Relaxed structures from a DFT study of these cases:
- bis(ethylbenzene)molybdenum adsorbed on 4H-SiC(0001), with one OH on each top Si atom
- the reaction Mo(PhEt)2 → Mo(PhEt)* + PhEt (Mo(PhEt)2 = bis(ethylbenzene)molybdenum) on 4H-SiC(0001), with one OH on each top Si atom
- the reaction O-H* + Mo(PhEt)2 → O-Mo(PhEt)(PhEt·H)* (Mo(PhEt)2 = bis(ethylbenzene)molybdenum) on 4H-SiC(0001), with one OH on each top Si atom

They can include metastable forms and reference structures, such as a clean host or a free molecule. Learned potentials proposed many of the starting structures, and made any amorphous part.

A slab (C64H44MoO12Si48), relaxed in r2SCAN+rVV10 with the first 36 atoms held:
169
Lattice="10.6518 0 0 -5.3259 9.2248 0 0 0 35" pbc="T T F"
H 0 0 6
H 5.326 0 6
H 2.663 1.538 6
H 7.989 1.538 6
H 0 3.075 6
H 5.326 3.075 6
H -2.663 4.613 6
H 2.663 4.613 6
H 0 6.15 6
H 5.326 6.15 6
H -2.663 7.688 6
H 2.663 7.688 6
C 0 0 7.098
C 5.326 0 7.098
C 2.663 1.537 7.098
C 7.989 1.537 7.098
C 0 3.075 7.098
C 5.326 3.075 7.098
C -2.663 4.612 7.098
C 2.663 4.612 7.098
C 0 6.15 7.098
C 5.326 6.15 7.098
C -2.663 7.687 7.098
C 2.663 7.687 7.098
Si 3.551 0 7.729
Si 8.876 0 7.729
Si 0.888 1.537 7.729
Si 6.214 1.537 7.729
Si -1.775 3.075 7.729
Si 3.551 3.075 7.729
Si 0.888 4.612 7.729
Si 6.214 4.612 7.729
Si -1.775 6.15 7.729
Si 3.551 6.15 7.729
Si -4.438 7.687 7.729
Si 0.888 7.687 7.729
C 3.551 0.001 9.617
C 8.877 0.001 9.617
C 0.888 1.536 9.617
C 6.214 1.536 9.617
C -1.775 3.076 9.617
C 3.551 3.076 9.617
C 0.888 4.611 9.617
C 6.214 4.611 9.617
C -1.775 6.151 9.617
C 3.551 6.151 9.617
C -4.438 7.686 9.617
C 0.888 7.686 9.617
Si 2.663 1.539 10.246
Si 7.989 1.539 10.246
Si 0 3.073 10.246
Si 5.327 3.074 10.246
Si -2.663 4.614 10.247
Si 2.664 4.614 10.246
Si 0 6.148 10.246
Si 5.327 6.148 10.246
Si -2.663 7.689 10.246
Si 2.663 7.689 10.246
Si -5.325 9.223 10.245
Si 0 9.223 10.246
C 2.663 1.542 12.129
C 7.989 1.542 12.128
C 0 3.07 12.13
C 5.327 3.071 12.129
C -2.663 4.617 12.131
C 2.664 4.617 12.129
C 0 6.145 12.13
C 5.327 6.145 12.129
C -2.663 7.692 12.13
C 2.664 7.692 12.128
C 0 9.22 12.13
C 5.327 9.22 12.128
Si 1.776 0.006 12.764
Si 7.102 0.007 12.762
Si 4.438 1.532 12.763
Si 9.764 1.53 12.763
Si 1.776 3.081 12.764
Si 7.102 3.081 12.765
Si -0.888 4.606 12.765
Si 4.439 4.606 12.765
Si -3.55 6.157 12.765
Si 1.776 6.156 12.762
Si -0.888 7.681 12.765
Si 4.439 7.681 12.763
C 1.781 0.017 14.657
C 7.107 0.018 14.653
C 4.443 1.523 14.654
C 9.769 1.518 14.653
C 1.781 3.092 14.656
C 7.107 3.091 14.657
C -0.882 4.594 14.659
C 4.444 4.596 14.657
C -3.545 6.167 14.658
C 1.782 6.167 14.653
C -0.883 7.671 14.658
C 4.444 7.669 14.654
Si 2.676 1.557 15.265
Si 8.001 1.557 15.265
Si 0.012 3.051 15.261
Si 5.338 3.056 15.267
Si -2.651 4.632 15.268
Si 2.674 4.633 15.264
Si 0.013 6.13 15.261
Si 5.337 6.131 15.266
Si -2.651 7.707 15.268
Si 2.675 7.708 15.26
Si -5.314 9.203 15.265
Si 0.012 9.21 15.26
O 2.789 1.628 16.914
O 8.115 1.624 16.915
O 0.109 2.948 16.909
O 5.442 2.99 16.915
O -2.562 4.708 16.915
O 2.767 4.716 16.914
O 0.149 6.06 16.906
O 5.436 6.059 16.918
O -2.546 7.783 16.918
O 2.783 7.794 16.908
O -5.207 9.124 16.914
O 0.125 9.158 16.907
H 1.984 1.961 17.341
H 7.33 2.002 17.342
H -0.675 2.528 17.299
H 4.649 2.619 17.333
H 1.966 5.099 17.311
H 7.283 5.071 17.315
H 4.64 5.685 17.327
H -3.352 8.136 17.329
H 2.02 8.232 17.316
H 4.658 8.739 17.332
H -0.686 8.852 17.342
H -0.653 5.804 17.386
H 0.697 7.413 18.73
H -0.775 4.13 18.811
H 1.632 3.661 19.214
H 2.771 6.254 19.255
H 0.496 1.427 19.358
H 3.433 8.693 19.431
H -1.507 8.296 19.509
H 2.227 1.262 19.688
H -2.899 5.061 19.732
H 4.81 7.607 19.683
C 0.519 7.553 19.789
C -0.899 4.231 19.882
C 1.294 1.698 20.054
C 3.847 7.928 20.092
C 1.413 3.22 20.191
C 2.882 6.746 20.226
C -0.735 8.041 20.229
C -2.107 4.752 20.405
C 0.16 3.838 20.745
C 1.53 7.183 20.713
H 2.254 3.465 20.846
H 3.297 6.004 20.915
H 1.06 1.239 21.017
H 4.028 8.397 21.061
Mo -0.387 6.018 21.208
C -0.991 8.172 21.617
C -2.271 4.894 21.804
H -1.955 8.53 21.959
C -0.024 3.971 22.146
C 1.259 7.316 22.102
H 7.465 5.311 22.205
C 0.01 7.811 22.552
C -1.226 4.499 22.677
H 0.78 3.684 22.816
H 2.017 7.027 22.822
H -0.189 7.891 23.615
H -1.344 4.609 23.749

A slab (C64H44MoO12Si48), relaxed in r2SCAN+rVV10 with the first 36 atoms held:
169
Lattice="10.6518 0 0 -5.3259 9.2248 0 0 0 35" pbc="T T F"
H 0 0 6
H 5.326 0 6
H 2.663 1.538 6
H 7.989 1.538 6
H 0 3.075 6
H 5.326 3.075 6
H -2.663 4.613 6
H 2.663 4.613 6
H 0 6.15 6
H 5.326 6.15 6
H -2.663 7.688 6
H 2.663 7.688 6
C 0 0 7.098
C 5.326 0 7.098
C 2.663 1.537 7.098
C 7.989 1.537 7.098
C 0 3.075 7.098
C 5.326 3.075 7.098
C -2.663 4.612 7.098
C 2.663 4.612 7.098
C 0 6.15 7.098
C 5.326 6.15 7.098
C -2.663 7.687 7.098
C 2.663 7.687 7.098
Si 3.551 0 7.729
Si 8.876 0 7.729
Si 0.888 1.537 7.729
Si 6.214 1.537 7.729
Si -1.775 3.075 7.729
Si 3.551 3.075 7.729
Si 0.888 4.612 7.729
Si 6.214 4.612 7.729
Si -1.775 6.15 7.729
Si 3.551 6.15 7.729
Si -4.438 7.687 7.729
Si 0.888 7.687 7.729
C 3.554 0 9.617
C 8.876 0.001 9.619
C 0.887 1.539 9.617
C 6.212 1.535 9.618
C -1.773 3.076 9.617
C 3.551 3.076 9.621
C 0.887 4.61 9.618
C 6.213 4.613 9.618
C -1.775 6.15 9.619
C 3.554 6.151 9.618
C 0.886 7.689 9.617
C 6.212 7.683 9.617
Si 2.662 1.532 10.242
Si 7.986 1.544 10.244
Si 0 3.074 10.239
Si 5.333 3.075 10.246
Si 2.661 4.619 10.244
Si 7.986 4.608 10.245
Si 0.006 6.149 10.244
Si 5.326 6.147 10.243
Si -2.666 7.692 10.243
Si 2.66 7.684 10.243
Si -5.321 9.223 10.241
Si 0.001 9.224 10.241
C 2.667 1.539 12.13
C 7.989 1.541 12.13
C 0 3.072 12.133
C 5.325 3.074 12.135
C -2.661 4.617 12.133
C 2.665 4.614 12.133
C -0.003 6.148 12.132
C 5.326 6.144 12.138
C -2.662 7.686 12.128
C 2.664 7.693 12.128
C 0.001 9.221 12.133
C 5.321 9.221 12.126
Si 1.771 -0.001 12.721
Si 1.784 3.076 12.741
Si 7.102 3.08 12.738
Si 1.774 6.158 12.727
Si 7.111 0.006 12.753
Si 4.441 1.541 12.754
Si 9.759 1.525 12.751
Si -0.891 4.616 12.754
Si 4.433 4.6 12.763
Si -3.542 6.153 12.756
Si -0.893 7.678 12.754
Si 4.433 7.69 12.752
C 1.771 0.003 14.63
C 7.103 3.09 14.648
C 1.775 6.166 14.643
C 7.106 0.015 14.656
C 4.447 1.525 14.664
C 9.769 1.528 14.656
C 1.779 3.078 14.651
C -0.88 4.599 14.662
C 4.433 4.602 14.684
C -3.548 6.16 14.664
C -0.888 7.68 14.661
C 4.44 7.675 14.652
Si 2.663 1.534 15.193
Si 7.999 1.556 15.247
Si 0.009 3.056 15.241
Si 2.649 4.624 15.215
Si 0.005 6.14 15.246
Si -2.659 7.703 15.241
Si 2.674 7.705 15.239
Si 5.34 3.061 15.267
Si -2.652 4.624 15.253
Si 5.335 6.145 15.259
Si 0.015 9.207 15.263
Si 5.331 9.21 15.252
O 2.637 1.574 16.881
O 8.098 1.617 16.907
O 0.093 3.001 16.927
O 5.516 3.018 16.919
O 2.546 4.635 16.91
O -2.528 4.692 16.911
O 0.11 6.1 16.912
O 5.479 6.132 16.92
O 2.76 7.724 16.907
O -2.575 7.836 16.913
O 0.11 9.117 16.928
O -5.238 9.162 16.907
H 1.938 5.343 17.204
H 2.695 0.686 17.273
H 7.283 1.975 17.298
H -0.703 2.6 17.317
H 7.28 4.888 17.345
H -0.651 5.657 17.321
H -3.438 7.72 17.341
H 1.979 8.146 17.299
H -0.532 8.502 17.309
H 4.585 8.866 17.312
H 4.648 6.058 17.407
H 4.738 2.864 17.476
Mo 1.862 3.026 18.418
H 8.052 3.196 18.885
H 6.569 6.325 19.224
H 2.68 6.321 19.282
H 6.989 1.025 19.431
H 4.249 5.515 19.377
H -1.818 5.291 19.538
C 7.534 3.066 19.829
H 3.353 0.941 19.861
H 4.487 3.176 19.881
C 3.29 5.645 19.893
H -2.935 7.503 19.88
C 2.758 1.839 19.999
C 3.409 3.111 19.974
C 2.621 4.306 20.003
H 0.847 0.773 20.1
C 1.336 1.738 20.121
C 6.941 1.846 20.14
C 1.198 4.22 20.142
H 0.602 5.125 20.138
C -3.464 6.571 20.09
H -0.518 2.877 20.156
C 0.565 2.94 20.159
C -2.48 5.44 20.396
C 7.497 4.135 20.725
H 6.518 6.746 20.934
H -1.845 5.736 21.238
H 4.016 7.261 21.159
C 3.542 6.282 21.26
C 6.294 1.68 21.358
H 5.831 0.732 21.607
H 2.604 6.413 21.803
C 6.833 3.956 21.94
H 4.191 5.644 21.864
C 6.237 2.741 22.255
H 6.798 4.773 22.654
H 5.729 2.62 23.204

A slab (C56H34MoO12Si48), relaxed in r2SCAN+rVV10 with the first 36 atoms held:
151
Lattice="10.6518 0 0 -5.3259 9.2248 0 0 0 35" pbc="T T F"
H 0 0 6
H 5.326 0 6
H 2.663 1.538 6
H 7.989 1.538 6
H 0 3.075 6
H 5.326 3.075 6
H -2.663 4.613 6
H 2.663 4.613 6
H 0 6.15 6
H 5.326 6.15 6
H -2.663 7.688 6
H 2.663 7.688 6
C 0 0 7.098
C 5.326 0 7.098
C 2.663 1.537 7.098
C 7.989 1.537 7.098
C 0 3.075 7.098
C 5.326 3.075 7.098
C -2.663 4.612 7.098
C 2.663 4.612 7.098
C 0 6.15 7.098
C 5.326 6.15 7.098
C -2.663 7.687 7.098
C 2.663 7.687 7.098
Si 3.551 0 7.729
Si 8.876 0 7.729
Si 0.888 1.537 7.729
Si 6.214 1.537 7.729
Si -1.775 3.075 7.729
Si 3.551 3.075 7.729
Si 0.888 4.612 7.729
Si 6.214 4.612 7.729
Si -1.775 6.15 7.729
Si 3.551 6.15 7.729
Si -4.438 7.687 7.729
Si 0.888 7.687 7.729
C 3.554 0 9.616
C 8.876 0.001 9.619
C 0.887 1.538 9.617
C 6.212 1.535 9.618
C -1.773 3.076 9.617
C 3.551 3.076 9.621
C 0.888 4.61 9.618
C 6.213 4.613 9.618
C -1.775 6.149 9.619
C 3.554 6.151 9.618
C 0.887 7.688 9.617
C 6.212 7.683 9.617
Si 2.662 1.532 10.242
Si 7.985 1.544 10.245
Si 0 3.074 10.239
Si 5.333 3.075 10.246
Si 2.661 4.619 10.244
Si 7.986 4.608 10.245
Si 0.006 6.149 10.244
Si 5.326 6.147 10.243
Si -2.666 7.692 10.242
Si 2.66 7.684 10.244
Si -5.321 9.223 10.241
Si 0.001 9.224 10.241
C 2.667 1.539 12.128
C 7.989 1.541 12.131
C 0 3.072 12.132
C 5.325 3.074 12.135
C -2.662 4.616 12.132
C 2.665 4.614 12.134
C -0.003 6.148 12.131
C 5.326 6.144 12.138
C -2.662 7.686 12.127
C 2.664 7.693 12.13
C 0.002 9.221 12.134
C 5.321 9.22 12.125
Si 1.771 -0.001 12.72
Si 1.785 3.076 12.74
Si 7.102 3.081 12.74
Si 1.774 6.157 12.73
Si 7.111 0.006 12.756
Si 4.44 1.54 12.753
Si 9.759 1.524 12.75
Si -0.892 4.616 12.752
Si 4.434 4.6 12.764
Si -3.542 6.153 12.755
Si -0.893 7.678 12.754
Si 4.433 7.688 12.753
C 1.771 0.004 14.626
C 1.78 3.078 14.65
C 1.775 6.166 14.645
C 7.107 0.016 14.662
C 4.447 1.524 14.662
C 9.769 1.526 14.653
C 7.104 3.09 14.653
C -0.88 4.599 14.658
C 4.435 4.601 14.685
C -3.546 6.16 14.661
C -0.887 7.679 14.66
C 4.441 7.673 14.655
Si 2.663 1.534 15.191
Si 0.008 3.056 15.233
Si 2.651 4.624 15.216
Si 0.004 6.139 15.246
Si -2.659 7.704 15.239
Si 2.674 7.704 15.245
Si 5.332 9.21 15.25
Si 8.002 1.558 15.254
Si 5.34 3.059 15.268
Si -2.65 4.625 15.256
Si 5.339 6.142 15.262
Si 0.013 9.206 15.264
O 2.637 1.575 16.88
O 8.124 1.629 16.913
O 0.08 3.008 16.917
O 5.489 3.004 16.924
O 2.553 4.626 16.911
O -2.528 4.692 16.913
O 0.1 6.104 16.911
O 5.503 6.121 16.921
O 2.76 7.72 16.912
O -2.589 7.838 16.91
O 0.094 9.126 16.928
O -5.231 9.155 16.904
H 1.966 5.345 17.216
H 2.708 0.688 17.271
H 7.33 2.005 17.323
H -0.733 2.635 17.304
H 7.294 4.958 17.337
H -0.659 5.658 17.319
H -3.466 7.757 17.318
H 1.989 8.154 17.311
H -0.515 8.477 17.306
H 4.593 8.86 17.311
H 4.708 2.747 17.436
H 4.694 5.973 17.427
Mo 1.818 3.018 18.408
H 4.63 4.972 19.348
H 3.261 6.085 19.262
H 2.781 0.685 19.923
H 4.369 2.633 19.941
C 3.726 5.302 19.874
C 2.393 1.693 20.028
C 3.3 2.8 20.011
C 2.787 4.137 19.995
H 0.979 5.365 20.043
H 0.304 1.058 20.059
C 0.983 1.9 20.099
C 0.483 3.241 20.106
H -0.587 3.414 20.056
C 1.372 4.355 20.094
H 4.786 6.738 21.121
C 4.111 5.887 21.233
H 4.608 5.136 21.85
H 3.224 6.224 21.772

A slab (C64H44MoO12Si48), relaxed in r2SCAN+rVV10 with the first 36 atoms held:
169
Lattice="10.6518 0 0 -5.3259 9.2248 0 0 0 35" pbc="T T F"
H 0 0 6
H 5.326 0 6
H 2.663 1.538 6
H 7.989 1.538 6
H 0 3.075 6
H 5.326 3.075 6
H -2.663 4.613 6
H 2.663 4.613 6
H 0 6.15 6
H 5.326 6.15 6
H -2.663 7.688 6
H 2.663 7.688 6
C 0 0 7.098
C 5.326 0 7.098
C 2.663 1.537 7.098
C 7.989 1.537 7.098
C 0 3.075 7.098
C 5.326 3.075 7.098
C -2.663 4.612 7.098
C 2.663 4.612 7.098
C 0 6.15 7.098
C 5.326 6.15 7.098
C -2.663 7.687 7.098
C 2.663 7.687 7.098
Si 3.551 0 7.729
Si 8.877 0 7.729
Si 0.888 1.537 7.729
Si 6.214 1.537 7.729
Si -1.775 3.075 7.729
Si 3.551 3.075 7.729
Si 0.888 4.612 7.729
Si 6.213 4.612 7.729
Si -1.775 6.15 7.729
Si 3.551 6.15 7.729
Si -4.438 7.687 7.729
Si 0.888 7.687 7.729
C 3.55 0.003 9.617
C 0.892 1.538 9.617
C 6.212 1.537 9.622
C -1.775 3.077 9.614
C 3.549 3.074 9.617
C 0.887 4.614 9.621
C 6.215 4.61 9.617
C -1.776 6.148 9.616
C 3.55 6.152 9.615
C -4.438 7.687 9.619
C 0.89 7.688 9.618
C 3.55 9.223 9.615
Si -0.003 0.006 10.241
Si 2.665 1.539 10.243
Si 7.996 1.538 10.241
Si -0.002 3.069 10.243
Si 5.321 3.078 10.247
Si -2.663 4.611 10.237
Si 2.669 4.614 10.245
Si 5.323 6.143 10.243
Si -0.003 6.157 10.245
Si -2.656 7.687 10.241
Si 2.664 7.687 10.24
Si -0.005 9.219 10.248
C 0.001 0 12.126
C 5.324 0 12.139
C 2.667 1.539 12.138
C 7.989 1.54 12.125
C 0.002 3.075 12.13
C 5.323 3.07 12.137
C -2.662 4.61 12.126
C 2.661 4.616 12.131
C 5.327 6.15 12.129
C 0 6.15 12.134
C -2.664 7.688 12.126
C 2.666 7.686 12.13
Si 7.103 0.008 12.745
Si -0.887 1.536 12.733
Si -0.88 4.611 12.749
Si 4.437 4.611 12.736
Si -3.551 6.154 12.741
Si -0.892 7.686 12.741
Si -3.555 9.219 12.742
Si 4.448 1.534 12.775
Si 1.774 3.086 12.751
Si 7.096 3.067 12.751
Si 1.772 6.146 12.758
Si 4.449 7.688 12.751
C 1.778 0.003 14.641
C 7.116 0.002 14.634
C -0.885 4.607 14.648
C 4.442 4.612 14.649
C -3.541 6.143 14.638
C -0.881 1.533 14.65
C 4.443 1.526 14.71
C 1.783 3.083 14.654
C 7.102 3.074 14.652
C 1.777 6.16 14.666
C -0.897 7.68 14.67
C 4.452 7.69 14.655
Si 2.649 1.537 15.245
Si 7.998 1.539 15.233
Si 0.007 3.073 15.236
Si -2.652 4.606 15.244
Si 5.341 6.15 15.226
Si -2.682 7.69 15.225
Si 0.032 9.197 15.246
Si 0.016 0.003 15.255
Si 5.339 3.085 15.265
Si 2.675 4.624 15.251
Si 0.003 6.136 15.255
Si 2.683 7.697 15.251
O 0.137 0.028 16.939
O 2.497 1.528 16.935
O 8.115 1.557 16.889
O 0.118 3.067 16.897
O 5.468 3.143 16.927
O -2.554 4.641 16.908
O 2.781 4.601 16.913
O 0.044 6.095 16.923
O 5.506 6.188 16.881
O -2.823 7.715 16.921
O 2.822 7.709 16.906
O 0.241 9.089 16.893
H 1.867 2.226 17.209
H -3.455 7.011 17.183
H -0.67 2.722 17.342
H 7.276 4.36 17.337
H -0.674 5.558 17.294
H 2.042 8.079 17.342
H 9.944 0.118 17.43
H 7.272 1.572 17.362
H 4.686 3.51 17.363
H 2.001 4.966 17.354
H 4.733 6.528 17.352
H -0.298 8.442 17.364
H 4.201 0.979 18.303
Mo 1.805 0.028 18.576
H -1.415 7.695 18.666
H 4.336 6.448 19.154
C 3.95 0.593 19.281
H 9.038 1.925 19.381
H 0.835 2.643 19.437
C 9.83 1.189 19.473
H 0.13 5.904 19.479
C -1.542 8.403 19.484
C 0.588 1.594 19.582
H 3.249 8.684 19.557
C 4.255 9.094 19.565
H 5.988 6.117 19.651
C 5.409 8.195 19.788
C 5.102 6.714 19.889
H 4.612 2.443 20.203
C 4.389 1.395 20.381
H -2.244 5.986 20.378
C -0.115 5.658 20.515
C 1.361 0.874 20.561
H -0.22 4.574 20.595
C -4.23 8.721 20.647
C -1.316 7.857 20.793
C -1.399 6.368 20.963
H 0.728 5.967 21.136
H 2.121 1.34 21.169
H 4.288 5.272 21.305
C 4.57 6.326 21.272
H -3.66 8.087 21.311
H 3.689 6.921 21.526
C 4.564 0.853 21.619
C -0.979 8.684 21.828
H -1.597 6.126 22.011
H 5.32 6.501 22.045
H 4.906 1.467 22.444
H -0.814 8.262 22.815

A slab (C64H44MoO12Si48), relaxed in r2SCAN+rVV10 with the first 36 atoms held:
169
Lattice="10.6518 0 0 -5.3259 9.2248 0 0 0 35" pbc="T T F"
H 0 0 6
H 5.326 0 6
H 2.663 1.538 6
H 7.989 1.538 6
H 0 3.075 6
H 5.326 3.075 6
H -2.663 4.613 6
H 2.663 4.613 6
H 0 6.15 6
H 5.326 6.15 6
H -2.663 7.688 6
H 2.663 7.688 6
C 0 0 7.098
C 5.326 0 7.098
C 2.663 1.537 7.098
C 7.989 1.537 7.098
C 0 3.075 7.098
C 5.326 3.075 7.098
C -2.663 4.612 7.098
C 2.663 4.612 7.098
C 0 6.15 7.098
C 5.326 6.15 7.098
C -2.663 7.687 7.098
C 2.663 7.687 7.098
Si 3.551 0 7.729
Si 8.876 0 7.729
Si 0.888 1.537 7.729
Si 6.214 1.537 7.729
Si -1.775 3.075 7.729
Si 3.551 3.075 7.729
Si 0.888 4.612 7.729
Si 6.214 4.612 7.729
Si -1.775 6.15 7.729
Si 3.551 6.15 7.729
Si -4.438 7.687 7.729
Si 0.888 7.687 7.729
C 3.549 0.001 9.617
C 8.878 0 9.616
C 0.889 1.537 9.618
C 6.214 1.537 9.618
C -1.774 3.076 9.615
C 3.551 3.074 9.617
C 0.887 4.611 9.618
C 6.213 4.612 9.618
C 3.551 6.148 9.615
C -1.775 6.151 9.616
C -4.439 7.687 9.617
C 0.889 7.688 9.618
Si 0 0 10.248
Si 5.323 0 10.246
Si 2.664 1.538 10.25
Si 7.992 1.539 10.245
Si 0 3.073 10.248
Si 5.325 3.073 10.246
Si -2.662 4.613 10.243
Si 2.662 4.611 10.246
Si 0.001 6.151 10.246
Si 5.325 6.15 10.246
Si -2.663 7.687 10.245
Si 2.667 7.686 10.244
C 0.002 0.001 12.131
C 5.321 -0.001 12.13
C 2.663 1.539 12.138
C 7.994 1.54 12.125
C -0.002 3.07 12.133
C 5.324 3.073 12.13
C -2.66 4.614 12.123
C 2.661 4.61 12.129
C 0.001 6.15 12.129
C 5.323 6.151 12.129
C -2.665 7.686 12.129
C 2.67 7.686 12.124
Si 7.104 0 12.744
Si 4.439 1.538 12.774
Si 9.766 1.53 12.78
Si 1.77 3.077 12.77
Si 7.102 3.078 12.757
Si -0.885 4.61 12.761
Si 4.437 4.612 12.761
Si 7.097 6.147 12.757
Si 1.779 6.152 12.76
Si -0.891 7.684 12.766
Si 4.444 7.694 12.774
Si -3.552 9.224 12.765
C 7.103 0 14.61
C 7.1 3.085 14.64
C -0.884 4.614 14.649
C 4.432 4.609 14.65
C 7.089 6.147 14.648
C 1.781 6.152 14.649
C 4.436 1.537 14.686
C 9.764 1.524 14.681
C 1.761 3.076 14.67
C -0.898 7.683 14.668
C 4.446 7.696 14.672
C -3.551 9.223 14.653
Si 2.644 1.527 15.25
Si 7.977 1.537 15.247
Si -2.685 7.688 15.244
Si 2.663 7.698 15.249
Si -0.027 3.072 15.283
Si 5.33 3.079 15.272
Si -2.661 4.621 15.251
Si 2.658 4.609 15.26
Si 5.309 6.145 15.259
Si 0.006 6.152 15.259
Si 0.017 9.22 15.253
Si -5.313 9.22 15.353
O 5.441 0.025 16.895
O 2.497 1.463 16.911
O 7.976 1.545 16.885
O 5.311 3.036 16.92
O -0.153 3.174 16.93
O 2.613 4.533 16.919
O -2.666 4.747 16.906
O 5.226 5.994 16.909
O -0.008 6.236 16.905
O -2.834 7.686 16.915
O 2.577 7.653 16.889
O -5.252 9.203 16.975
H 0.555 8.458 17.246
H 7.094 1.483 17.279
H 2.686 2.32 17.326
H 5.641 3.846 17.334
H -1.963 4.213 17.311
H 3.268 5.116 17.334
H 0.623 5.646 17.343
H -2.672 6.794 17.274
H -0.109 2.338 17.424
H 5.485 6.766 17.441
H 3.044 8.355 17.383
H -1.283 9.088 18.349
Mo -3.937 9.157 18.535
H -1.645 6.562 18.809
H 3.919 6.909 18.776
H 3.212 2.14 19.085
H 8.487 1.654 19.326
C -1.862 9.195 19.256
H 2.17 8.676 19.393
C 9.119 0.788 19.489
H 0.676 7.07 19.49
C 3.247 8.786 19.49
C 3.063 1.279 19.724
C 4.061 7.537 19.666
C -0.12 1.021 19.781
H 0.27 5.384 19.832
C -1.431 6.738 19.861
C 5.537 7.861 19.856
H 0.135 2.019 20.129
C 0.043 6.421 20.097
H 6.098 7.007 20.241
C -1.786 8.15 20.25
H -2.048 6.041 20.437
C -4.777 9.141 20.425
H 2.529 6.367 20.63
C 3.555 6.674 20.846
H 4.152 5.754 20.873
C 3.008 1.553 21.107
H 0.315 6.574 21.143
H 1.178 0.07 21.29
H 2.856 2.576 21.435
C -1.916 8.458 21.587
C 3.168 0.549 22.034
C 3.609 7.37 22.198
H 3.048 8.307 22.174
H -1.808 7.662 22.318
H 4.635 7.609 22.482
H 3.183 6.739 22.981
H 3.127 0.764 23.094

A slab (C64H44MoO12Si48), relaxed in r2SCAN+rVV10 with the first 36 atoms held:
169
Lattice="10.6518 0 0 -5.3259 9.2248 0 0 0 35" pbc="T T F"
H 0 0 6
H 5.326 0 6
H 2.663 1.538 6
H 7.989 1.538 6
H 0 3.075 6
H 5.326 3.075 6
H -2.663 4.613 6
H 2.663 4.613 6
H 0 6.15 6
H 5.326 6.15 6
H -2.663 7.688 6
H 2.663 7.688 6
C 0 0 7.098
C 5.326 0 7.098
C 2.663 1.537 7.098
C 7.989 1.537 7.098
C 0 3.075 7.098
C 5.326 3.075 7.098
C -2.663 4.612 7.098
C 2.663 4.612 7.098
C 0 6.15 7.098
C 5.326 6.15 7.098
C -2.663 7.687 7.098
C 2.663 7.687 7.098
Si 3.551 0 7.729
Si 8.876 0 7.729
Si 0.888 1.537 7.729
Si 6.214 1.537 7.729
Si -1.775 3.075 7.729
Si 3.551 3.075 7.729
Si 0.888 4.612 7.729
Si 6.214 4.612 7.729
Si -1.775 6.15 7.729
Si 3.551 6.15 7.729
Si -4.438 7.687 7.729
Si 0.888 7.687 7.729
C 3.549 0.001 9.617
C 8.878 0 9.616
C 0.889 1.537 9.618
C 6.214 1.537 9.618
C -1.774 3.075 9.615
C 3.55 3.075 9.617
C 0.887 4.611 9.618
C 6.214 4.612 9.617
C 3.55 6.149 9.615
C -1.774 6.151 9.616
C -4.439 7.687 9.617
C 0.888 7.688 9.617
Si 0 0 10.248
Si 5.324 0.001 10.246
Si 2.664 1.539 10.249
Si 7.992 1.538 10.246
Si 0 3.072 10.248
Si 5.325 3.074 10.246
Si -2.661 4.613 10.242
Si 2.662 4.612 10.247
Si 5.324 6.15 10.244
Si 0.001 6.15 10.246
Si -2.663 7.687 10.245
Si 2.665 7.686 10.245
C 0.002 0 12.131
C 5.322 0 12.13
C 2.664 1.541 12.137
C 7.993 1.539 12.126
C -0.002 3.07 12.134
C 5.324 3.074 12.13
C -2.66 4.613 12.123
C 2.661 4.612 12.131
C 0.002 6.15 12.13
C 5.322 6.15 12.126
C -2.664 7.686 12.129
C 2.667 7.687 12.124
Si 1.775 0.001 12.763
Si 7.103 0.001 12.75
Si 4.44 1.539 12.773
Si 9.765 1.529 12.781
Si 1.77 3.078 12.769
Si 7.102 3.077 12.757
Si -0.885 4.61 12.761
Si 4.437 4.613 12.761
Si 7.096 6.146 12.752
Si 1.779 6.154 12.765
Si -0.888 7.684 12.763
Si 4.441 7.692 12.77
C 7.101 0.002 14.621
C 7.099 3.086 14.64
C -0.884 4.612 14.649
C 7.088 6.146 14.643
C 1.781 0.001 14.652
C 4.437 1.54 14.684
C 9.762 1.521 14.68
C 1.761 3.077 14.67
C 4.432 4.611 14.651
C 1.779 6.155 14.66
C -0.893 7.684 14.662
C 4.442 7.693 14.659
Si 2.648 1.533 15.245
Si -2.662 4.621 15.249
Si -2.679 7.685 15.22
Si 5.34 -0.001 15.261
Si 7.979 1.54 15.254
Si -0.028 3.067 15.28
Si 5.33 3.082 15.271
Si 2.658 4.611 15.262
Si 5.307 6.15 15.258
Si 0.002 6.152 15.264
Si 2.666 7.702 15.259
Si -5.314 9.211 15.348
O 5.399 0.048 16.904
O 2.534 1.49 16.919
O 7.98 1.567 16.894
O 5.319 3.051 16.925
O -0.142 3.165 16.93
O 2.613 4.522 16.921
O -2.666 4.743 16.905
O 5.224 6.007 16.908
O -0.039 6.229 16.911
O -2.799 7.674 16.894
O 2.593 7.684 16.904
O -5.251 9.147 16.951
H 7.098 1.622 17.289
H 2.704 2.355 17.328
H 5.588 3.894 17.321
H -1.973 4.192 17.306
H 3.227 5.143 17.345
H -2.601 6.795 17.266
H 0.632 8.571 17.274
H -0.102 2.322 17.413
H 0.512 5.57 17.356
H 5.462 6.793 17.431
H 3.135 8.352 17.367
Mo -3.767 9.161 18.414
H -1.226 8.112 18.454
H 4.129 1.328 18.777
H 4.001 7.031 18.859
H 8.867 1.85 19.336
H -2.055 5.934 19.342
C -1.483 8.52 19.422
H 2.417 8.93 19.391
C 9.443 0.948 19.52
H 0.482 6.206 19.52
C 3.498 8.982 19.511
C 3.889 0.686 19.617
C 4.231 7.686 19.712
C 0.223 1.083 19.785
C 5.739 7.898 19.822
H -0.09 4.58 19.936
H 0.567 2.063 20.109
C -0.112 5.631 20.234
H 6.259 7.017 20.204
C -1.549 6.161 20.286
C -4.451 9.157 20.363
C -1.584 7.643 20.523
H 2.606 6.772 20.79
C 3.852 1.204 20.917
C 3.68 6.929 20.944
H 4.139 5.933 20.97
H 3.914 2.275 21.074
H -2.103 5.644 21.075
H 1.6 0.022 21.159
H 0.369 5.721 21.209
C -1.62 8.181 21.799
C 3.765 0.343 21.996
H 3.493 8.651 22.24
C 3.907 7.641 22.269
H 4.972 7.728 22.493
H -1.689 7.519 22.656
H 3.748 0.739 23.005
H 3.432 7.103 23.091
